Q: What does r2SCAN with HSE06 band edges give for an O monovacancy (V$_\text{O}$) in Ca$_{4}$NiO$_{6}$ (#167)?
A: The number of singly occupied orbitals in the 0 charge state is 2.

Q: What does r2SCAN with HSE06 band edges give for Sc on CdTe(001) (remark: this method failed a lab check: a barrier's change between two contacts on one III–V crystal; this method failed a lab check: a barrier's change between two nitrides or other such compounds on Si or Ge)?
A: The n-SBH is -0.03 eV.